compound; space group; case; method; remark; result
Cs3Ta2Ni3S8; C2; -; HSE; -; "calculated minimum direct band gap 2.23 eV; calculated band gap in the presence of spin-orbit coupling 2.17 eV"
tetragonal YCo₄; I4/mmm; -; r²SCAN; -; net spin moment 1.32 μB per atom
C26H38N4O8P2; P-1; -; r2SCAN+rVV10; -; splitting of the top two valence bands 0.25 eV
orthorhombic ErNiGe₂; Cmcm; -; r²SCAN; -; "n(Er 5d) per atom summed over filled states 2.2; Er 5d-band center vs. E_F (occupied states) -3.06 eV; n(Ni 3d) per atom summed over filled states 8.9; Ni 3d-band center vs. E_F (occupied states) -2.50 eV; n(Ge 4s) per atom summed over filled states 1.3; Ge 4s-band center vs. E_F (occupied states) -9.40 eV"
monoclinic AuSn₄P₂; C2/m; -; r2SCAN+rVV10; -; calculated band gap in the presence of spin-orbit coupling 0.00 eV
monoclinic K₂AgYBr₆; P2₁/c; -; r2SCAN+rVV10; -; volume per atom 31.1 Å³ per atom
CsKAu2Te2; P-3m1; -; r2SCAN+rVV10; -; DOS at the Fermi level 0.019 per eV per atom
rhombohedral ScNbMn₄; R3m; -; r2SCAN+SOC; -; "magnetic anisotropy constant K -1.63 MJ/m³; magnetocrystalline anisotropy energy -0.24 meV per magnetic atom; spin-only magnetisation 0.53 T"
Sr4SiP4; P-43n; -; HSE; -; "calculated minimum direct band gap 2.00 eV; calculated band gap in the presence of spin-orbit coupling 1.98 eV"
tetragonal Ca₂Ag₃Zn₄In; P4̄m2; -; r²SCAN; -; "hyperbolic bandwidth 0.00 eV; interband ε_2 averaged over 800–2500 nm 41"
La2Ir2In; Immm; 193Ir Mössbauer spectrum; r²SCAN; -; isomer shift (IS) at the Ir site relative to Ir metal 1.28 mm/s
tetragonal Pd₂RhO₆; P4₂/mnm; -; r²SCAN; -; "average QTAIM atomic volume of Pd 10.9 Å³; average QTAIM atomic volume of Rh 10.6 Å³; average QTAIM atomic volume of O 10.5 Å³"
triclinic C₆H₁₄F₄N₂O₂Zr; P1̄; -; r2SCAN+rVV10; -; ΔE_f -0.97 eV/atom
trigonal ordered Hf₁.₅Zr₀.₅SnC; P3m1; -; r²SCAN; metallic, and in good metals electrons carry most of the heat; "κ_e (Wiedemann–Franz, 300 K) 43 W/m-K; K/μ 1.58; compressional wave velocity 5.04 km s⁻¹; v_t 2.95 km s⁻¹; mean sound velocity v_m 3.27 km s⁻¹; Debye characteristic temperature 375 K; minimum lattice contribution to the thermal conductivity 0.90 W/m-K"
hexagonal Y₃IrCu₂Al₃; P6̄2m; -; r²SCAN; -; "unscreened intraband plasma energy 3.88 eV; lowest principal unscreened plasma frequency 3.59 eV; energy of the lowest plasmon mode 14.50 eV; absorptance averaged over the solar spectrum in the opaque limit 43 %; luminous transmittance of a 10 nm thick film 31 %; hyperbolic bandwidth 0.00 eV"
V5W2Al; I4/mmm; -; r²SCAN; -; "interband ε_2 at 3 eV 23; interband ε_2 at 5 eV 9.9"